Calculations on Ti₂TeS₂ (space group No. 11) with r2SCAN meta-GGA yield a n(Ti 3d) per atom summed over filled states of 2.8, a centroid of the occupied Ti 3d PDOS (E_F = 0) of -2.71 eV, a n(Te 5s) per atom summed over filled states of 1.8, a centroid of the occupied Te 5s PDOS (E_F = 0) of -11.71 eV, a n(Te 5p) per atom summed over filled states of 4.5 and a centroid of the occupied Te 5p PDOS (E_F = 0) of -3.28 eV.

With r2SCAN meta-GGA, we obtain for the lanthanum iron carbide La₃FeC₄ (space group No. 12) a n(C 2p) per atom summed over filled states of 3.1 and a centroid of the occupied C 2p PDOS (E_F = 0) of -4.58 eV.

With r2SCAN meta-GGA, we obtain for PbHoCuSe3 (space group Pnma) a n(Se 4p) per atom summed over filled states of 4.7 and a DOS-weighted average of E − E_VBM over occupied Se 4p states of -2.79 eV.

With r2SCAN meta-GGA, we obtain for TaVRhPt intermetallic (space group No. 47) a n(Ta 5d) per atom summed over filled states of 3.9, a centroid of the occupied Ta 5d PDOS (E_F = 0) of -3.06 eV, a n(V 3d) per atom summed over filled states of 3.8, a centroid of the occupied V 3d PDOS (E_F = 0) of -1.90 eV, a n(Rh 4d) per atom summed over filled states of 8.2 and a centroid of the occupied Rh 4d PDOS (E_F = 0) of -3.23 eV.

With r2SCAN meta-GGA, we obtain for Au9Ga2Bi (space group P6/mmm) a n(Bi 6s) per atom summed over filled states of 2.0, a centroid of the occupied Bi 6s PDOS (E_F = 0) of -11.01 eV, a n(Bi 6p) per atom summed over filled states of 3.3 and a centroid of the occupied Bi 6p PDOS (E_F = 0) of -3.47 eV.

Calculations on Ba2RhAu3In4 (space group P-4m2) with r2SCAN meta-GGA yield a n(In 5s) per atom summed over filled states of 1.4, a centroid of the occupied In 5s PDOS (E_F = 0) of -5.48 eV, a n(In 5p) per atom summed over filled states of 2.3 and a centroid of the occupied In 5p PDOS (E_F = 0) of -2.66 eV.

Calculations on CoGeAsO₆ (space group No. 15) with r²SCAN+U yield a n(Co 3d) per atom summed over filled states of 6.8, a DOS-weighted average of E − E_VBM over occupied Co 3d states of -4.90 eV, a n(Ge 4s) per atom summed over filled states of 0.6, a DOS-weighted average of E − E_VBM over occupied Ge 4s states of -7.86 eV, a n(Ge 4p) per atom summed over filled states of 0.9 and a DOS-weighted average of E − E_VBM over occupied Ge 4p states of -4.84 eV.

With r2SCAN meta-GGA, we obtain for the hafnium titanium nickel antimonide Hf₂TiNi₄Sb₄ (space group No. 121) a n(Hf 5d) per atom summed over filled states of 3.2, a DOS-weighted average of E − E_VBM over occupied Hf 5d states of -2.73 eV, a n(Ti 3d) per atom summed over filled states of 2.9, a DOS-weighted average of E − E_VBM over occupied Ti 3d states of -1.80 eV, a n(Ni 3d) per atom summed over filled states of 8.9 and a DOS-weighted average of E − E_VBM over occupied Ni 3d states of -2.15 eV.

Calculations on Ge₂SiAs₃ (space group No. 12) with r²SCAN+rVV10 yield a n(Ge 4s) per atom summed over filled states of 1.3, a DOS-weighted average of E − E_VBM over occupied Ge 4s states of -9.33 eV, a n(Ge 4p) per atom summed over filled states of 2.5, a n(Si 3p) per atom summed over filled states of 2.6, a n(As 4s) per atom summed over filled states of 1.7 and a DOS-weighted average of E − E_VBM over occupied As 4s states of -10.72 eV.

Calculations on C₈H₁₄N₄O₄ (space group No. 2) with r²SCAN+rVV10 yield a n(C 2p) per atom summed over filled states of 2.5, a DOS-weighted average of E − E_VBM over occupied C 2p states of -5.02 eV, a n(H 1s) per atom summed over filled states of 0.5, a DOS-weighted average of E − E_VBM over occupied H 1s states of -6.76 eV, a n(O 2p) per atom summed over filled states of 4.8 and a DOS-weighted average of E − E_VBM over occupied O 2p states of -3.53 eV.

With r2SCAN meta-GGA, we obtain for Mg₁₃Ag₃ intermetallic (space group No. 187) a n(Ag 4d) per atom summed over filled states of 9.9 and a centroid of the occupied Ag 4d PDOS (E_F = 0) of -5.23 eV.

Calculations on V5NiRh4 (space group Pmmm) with r2SCAN meta-GGA yield a n(V 3d) per atom summed over filled states of 3.8, a centroid of the occupied V 3d PDOS (E_F = 0) of -2.04 eV, a n(Ni 3d) per atom summed over filled states of 8.8, a centroid of the occupied Ni 3d PDOS (E_F = 0) of -2.29 eV, a n(Rh 4d) per atom summed over filled states of 8.2 and a centroid of the occupied Rh 4d PDOS (E_F = 0) of -3.32 eV.

With r2SCAN meta-GGA, we obtain for Zr₆CoAu₂ intermetallic (space group No. 189) a n(Zr 4d) per atom summed over filled states of 3.1, a centroid of the occupied Zr 4d PDOS (E_F = 0) of -1.67 eV, a n(Co 3d) per atom summed over filled states of 7.9, a centroid of the occupied Co 3d PDOS (E_F = 0) of -2.31 eV, a n(Au 5d) per atom summed over filled states of 9.5 and a centroid of the occupied Au 5d PDOS (E_F = 0) of -5.33 eV.

Calculations on the niobium cobalt boride NbCo₃B₂ (space group No. 191) with r2SCAN meta-GGA yield a n(Nb 4d) per atom summed over filled states of 4.1, a centroid of the occupied Nb 4d PDOS (E_F = 0) of -2.99 eV, a n(Co 3d) per atom summed over filled states of 7.8, a centroid of the occupied Co 3d PDOS (E_F = 0) of -2.57 eV, a n(B 2p) per atom summed over filled states of 2.6 and a centroid of the occupied B 2p PDOS (E_F = 0) of -4.74 eV.

Calculations on the cerium rhodium silicide CeRhSi₂ (space group No. 63) with r2SCAN meta-GGA yield a n(Si 3p) per atom summed over filled states of 2.7 and a centroid of the occupied Si 3p PDOS (E_F = 0) of -3.25 eV.

Calculations on Ta₅Mo₂ intermetallic (space group No. 12) with r2SCAN meta-GGA yield a n(Ta 5d) per atom summed over filled states of 3.9, a centroid of the occupied Ta 5d PDOS (E_F = 0) of -1.96 eV, a n(Mo 4d) per atom summed over filled states of 5.4 and a centroid of the occupied Mo 4d PDOS (E_F = 0) of -1.99 eV.

Calculations on Ni2Ge3S3 (space group R-3) with r2SCAN meta-GGA yield a n(Ni 3d) per atom summed over filled states of 8.7, a centroid of the occupied Ni 3d PDOS (E_F = 0) of -2.96 eV, a n(Ge 4s) per atom summed over filled states of 1.6, a centroid of the occupied Ge 4s PDOS (E_F = 0) of -8.63 eV, a n(Ge 4p) per atom summed over filled states of 2.3 and a n(S 3p) per atom summed over filled states of 4.5.

Calculations on the radium iron iodide RaFe₂I₈ (space group No. 2) with r²SCAN+U+rVV10 yield a n(Fe 3d) per atom summed over filled states of 6.1, a DOS-weighted average of E − E_VBM over occupied Fe 3d states of -5.45 eV, a n(I 5p) per atom summed over filled states of 5.5 and a DOS-weighted average of E − E_VBM over occupied I 5p states of -1.35 eV.

Calculations on Ni₆SbSe₂ (space group No. 107) with r2SCAN meta-GGA yield a n(Ni 3d) per atom summed over filled states of 8.9, a centroid of the occupied Ni 3d PDOS (E_F = 0) of -2.04 eV, a n(Sb 5s) per atom summed over filled states of 1.6, a centroid of the occupied Sb 5s PDOS (E_F = 0) of -11.34 eV, a n(Sb 5p) per atom summed over filled states of 3.6 and a centroid of the occupied Sb 5p PDOS (E_F = 0) of -5.54 eV.

With r2SCAN meta-GGA, we obtain for CaPdAu₅ intermetallic (space group No. 119) a n(Pd 4d) per atom summed over filled states of 9.5, a centroid of the occupied Pd 4d PDOS (E_F = 0) of -2.40 eV, a n(Au 5d) per atom summed over filled states of 9.8 and a centroid of the occupied Au 5d PDOS (E_F = 0) of -4.43 eV.

With r2SCAN meta-GGA, we obtain for Sr₂ScPt₄Al₃ intermetallic (space group No. 115) a n(Sc 3d) per atom summed over filled states of 1.8, a centroid of the occupied Sc 3d PDOS (E_F = 0) of -2.60 eV, a n(Pt 5d) per atom summed over filled states of 9.1, a centroid of the occupied Pt 5d PDOS (E_F = 0) of -3.72 eV, a n(Al 3p) per atom summed over filled states of 2.3 and a centroid of the occupied Al 3p PDOS (E_F = 0) of -3.14 eV.

With r²SCAN+U, we obtain for CuMn₅(PO₄)₄ (space group No. 4) a n(O 2p) per atom summed over filled states of 5.1 and a DOS-weighted average of E − E_VBM over occupied O 2p states of -4.37 eV.

With r2SCAN meta-GGA, we obtain for Nb₄SiC₃ MAX phase a n(Nb 4d) per atom summed over filled states of 4.0, a n(Si 3p) per atom summed over filled states of 2.7, a centroid of the occupied Si 3p PDOS (E_F = 0) of -3.54 eV, a n(C 2p) per atom summed over filled states of 3.2 and a centroid of the occupied C 2p PDOS (E_F = 0) of -4.67 eV.

With r2SCAN meta-GGA, we obtain for orthorhombic TbPdAl a n(Tb 5d) per atom summed over filled states of 2.1, a centroid of the occupied Tb 5d PDOS (E_F = 0) of -2.55 eV, a n(Pd 4d) per atom summed over filled states of 9.2, a centroid of the occupied Pd 4d PDOS (E_F = 0) of -3.93 eV, a n(Al 3p) per atom summed over filled states of 2.3 and a centroid of the occupied Al 3p PDOS (E_F = 0) of -2.74 eV.